DFT results

| Formula | Space group | Functional | Remark | Result |
|---|---|---|---|---|
| Bi12NiO20 | C2 | r2SCAN+U | - | maximum local magnetic moment 1.93 μ_B; Js 0.00 T |
| monoclinic Sr3Er2Ru12O36 | #6 | DFT-r2SCAN | 4f moments left out | maximum local magnetic moment 1.17 μ_B; Js 0.00 T |
| Nb4Cr3Cu3 | Cm | DFT-r2SCAN | - | maximum local magnetic moment 2.71 μ_B; Js 0.00 T; Fermi-level spin polarization magnitude 0.00 % |
| monoclinic UReO6 | #14 | r2SCAN+rVV10 | - | maximum local magnetic moment 0.73 μ_B; Js 0.00 T; magnetic energy difference ΔE = E_other − EFM (lowest-energy other order) -2 meV per magnetic atom |
| tetragonal YMn2Ga2 | #139 | DFT-r2SCAN | - | maximum local magnetic moment 3.74 μ_B; Js 0.00 T; Fermi-level spin polarization magnitude 0.00 %; magnetic energy difference ΔE = E_other − EFM (lowest-energy other order) -153 meV per magnetic atom |
| MnFeO3 | Cc | r2SCANh | the magnetic order is undecided | maximum local magnetic moment 3.85 μ_B; Js 0.00 T; magnetic energy difference ΔE = E_other − EFM (lowest-energy other order) -165 meV per magnetic atom |
| monoclinic La2Ni2Se5 | #5 | r2SCAN+rVV10 | the magnetic order is undecided | maximum local magnetic moment 0.33 μ_B; Js 0.00 T; Fermi-level spin polarization magnitude 0.00 %; magnetic energy difference ΔE = E_other − EFM (lowest-energy other order) -2 meV per magnetic atom |
| Ir2MoO7 | P21 | r2SCAN+rVV10 | the magnetic order is undecided | maximum local magnetic moment 0.13 μ_B; Js 0.01 T; Fermi-level spin polarization magnitude 5 %; magnetic energy difference ΔE = E_other − EFM (lowest-energy other order) 2 meV per magnetic atom |
| TaNi9Ga2 | P4/mmm | DFT-r2SCAN | the magnetic order is undecided | maximum local magnetic moment 0.23 μ_B; Js 0.07 T; Fermi-level spin polarization magnitude 74 %; magnetic energy difference ΔE = E_other − EFM (lowest-energy other order) 0.0 meV per magnetic atom |
| triclinic Fe9(OH)27·5H2O | #1 | r2SCAN+U+rVV10 | the magnetic order is undecided | maximum local magnetic moment 4.03 μ_B; Js 0.09 T; magnetic energy difference ΔE = E_other − EFM (lowest-energy other order) -111 meV per magnetic atom |
| rhombohedral MgFeInO4 | #160 | r2SCAN+U | - | maximum local magnetic moment 3.84 μ_B; Js 0.00 T; magnetic energy difference ΔE = E_other − EFM (lowest-energy other order) -185 meV per magnetic atom |
| monoclinic LaMg2MnGaP4 | #14 | r2SCAN+rVV10 | - | maximum local magnetic moment 3.82 μ_B; Js 0.00 T; magnetic energy difference ΔE = E_other − EFM (lowest-energy other order) -146 meV per magnetic atom |
| orthorhombic Co2Si3O8 | #24 | DFT-r2SCAN | - | maximum local magnetic moment 2.37 μ_B; Js 0.00 T; magnetic energy difference ΔE = E_other − EFM (lowest-energy other order) -74 meV per magnetic atom |
| Ba2MoO4 | I4/mmm | r2SCAN+rVV10 | - | maximum local magnetic moment 0.89 μ_B; Js 0.00 T; Fermi-level spin polarization magnitude 0.00 %; magnetic energy difference ΔE = E_other − EFM (lowest-energy other order) -61 meV per magnetic atom |
| tetragonal BaNi2N2 | #140 | DFT-r2SCAN | the magnetic order is undecided | maximum local magnetic moment 0.39 μ_B; Js 0.17 T; Fermi-level spin polarization magnitude 17 %; magnetic energy difference ΔE = E_other − EFM (lowest-energy other order) 0.0 meV per magnetic atom |
| Ba2LaRuNb4O15 | P4/mbm | DFT-r2SCAN | - | maximum local magnetic moment 0.56 μ_B; Js 0.00 T; Fermi-level spin polarization magnitude 0.00 %; magnetic energy difference ΔE = E_other − EFM (lowest-energy other order) -7 meV per magnetic atom |
| Sm2Nb2O7 | Fd-3m | DFT-r2SCAN | 4f moments left out; the magnetic order is undecided | maximum local magnetic moment 0.44 μ_B; Js 0.00 T; Fermi-level spin polarization magnitude 0.00 % |
| tetragonal SrZrSi | #129 | DFT-r2SCAN | the magnetic order is undecided | maximum local magnetic moment 0.25 μ_B; Js 0.00 T; Fermi-level spin polarization magnitude 0.00 %; magnetic energy difference ΔE = E_other − EFM (lowest-energy other order) -3 meV per magnetic atom |
| monoclinic Cu2RuO5 | #10 | DFT-HSE06 | the magnetic order is undecided | maximum local magnetic moment 0.83 μ_B; Js 0.14 T |
| triclinic Sc4Si | #2 | DFT-r2SCAN | the magnetic order is undecided | maximum local magnetic moment 0.45 μ_B; Js 0.13 T; Fermi-level spin polarization magnitude 0.00 %; magnetic energy difference ΔE = E_other − EFM (lowest-energy other order) 0.0 meV per magnetic atom |
| monoclinic Mn3Fe9O16 | #11 | r2SCAN+U | - | maximum local magnetic moment 3.99 μ_B; Js 0.72 T; magnetic energy difference ΔE = E_other − EFM (lowest-energy other order) -178 meV per magnetic atom |
| tetragonal VMo2Cr | #129 | DFT-r2SCAN | - | maximum local magnetic moment 2.01 μ_B; Js 0.00 T; Fermi-level spin polarization magnitude 0.00 %; magnetic energy difference ΔE = E_other − EFM (lowest-energy other order) -107 meV per magnetic atom |
| orthorhombic YZn2MoO6 | #29 | DFT-r2SCAN | the magnetic order is undecided | maximum local magnetic moment 0.40 μ_B; Js 0.04 T; Fermi-level spin polarization magnitude 69 %; magnetic energy difference ΔE = E_other − EFM (lowest-energy other order) -1 meV per magnetic atom |
| orthorhombic Mn13Pd7Cu | #44 | DFT-r2SCAN | - | maximum local magnetic moment 3.98 μ_B; Js 0.15 T; Fermi-level spin polarization magnitude 6 %; magnetic energy difference ΔE = E_other − EFM (lowest-energy other order) -230 meV per magnetic atom |